DFT-LDA predicts that AgF3Mn [#221] has a bulk elastic modulus of 111 GPa.
DFT-LDA gives CuI6Ir [#12] a DOS near E_F (about ±0.2 eV) of 0.834 states/eV per atom.
SCAN gives Cs3RhO4 [I4/mmm] (remark: doubtful: the run may have ended in a false, metastable or unconverged electronic or spin state) a net magnetization of 0.00 μ_B/atom.
TM gives Br5FeRb2 [#107] (remark: not the ground state) a net magnetization of 0.62 μ_B/atom.
EAM (force field) gives TaMoCo4Al2 [P4/mmm] (+1.5% biaxial strain in the (001) plane, other dimensions held) an E_strain of 4.806 meV atom⁻¹ and a direction-averaged in-plane stress σ_ip (positive for tension) of 3.580 GPa.
PET-OMat-S (machine-learned potential) gives CeRhIn [P-62m] (-0.75% biaxial strain in the (0001) plane) an E_strain of 0.882 meV atom⁻¹ and a direction-averaged in-plane stress σ_ip (positive for tension) of -0.844 GPa.
r2SCAN meta-GGA predicts that AlLaO6P2 [#166] (at p = 15 GPa) (remark: doubtful) has a hole eff. mass (directional harmonic avg.) of 2.773 m_0.
DFT (PBEsol) predicts that Fe2In4LuY [#38] has a net magnetization of 0.45 μ_B/atom.
DD-r²SCANH gives Cu2MgSSe3Si [#8] (biaxially strained by +1.6% in the (001) plane, cell otherwise fixed) a calculated energy band gap of 2.33 eV.
PET-MAD-S 1.6+D3(BJ) (machine-learned potential) gives C11H7N [#4] ((001)-plane biaxial strain: +2.25%) an E_strain of 0.493 meV atom⁻¹ and a direction-averaged in-plane stress σ_ip (positive for tension) of 0.325 GPa.
MACE-MPA-0 (machine-learned potential) gives CoIrRe6 [#123] a bulk elastic modulus of 344 GPa.
SCAN predicts that GaHgSe2 [#140] (at p = 2 GPa) has a DOS near E_F (about ±0.2 eV) of 0.431 states/eV per atom.
DFT-LDA predicts that HfPtSe8Zr2 [#10] (remark: doubtful: it includes the strain energy of another functional's geometry) has a formation energy per atom of -1.06 eV atom⁻¹.
MACE-MPA-0 (machine-learned potential) predicts that C2PdU2 [#139] has a Hill-averaged shear modulus G_H of 62.19 GPa, an E_VRH of 164.4 GPa, a single-crystal elastic constant C11 of 227.3 GPa, a single-crystal elastic constant C12 of 130.7 GPa, a single-crystal elastic constant C13 of 107.4 GPa and a single-crystal elastic constant C33 of 238.4 GPa.
r2SCAN meta-GGA predicts that KNbO3 [Pm-3m] (-1% uniaxial strain along [001]) has a median optical transition energy of 5.563 eV, an E_strain of 1.761 meV atom⁻¹ and an applied uniaxial stress (σ > 0 for tension) of -4.176 GPa.
MACE-MPA-0 (machine-learned potential) predicts that Au5Ge [R32] has a single-crystal elastic constant C44 of 7.77 GPa, an isotropic Poisson ratio (VRH) of 0.473, a polycrystalline longitudinal sound velocity of 2.795 km s⁻¹, a speed of sound (shear waves, polycrystal) of 0.635 km s⁻¹ and a Debye temperature from elastic constants of 82.12 K.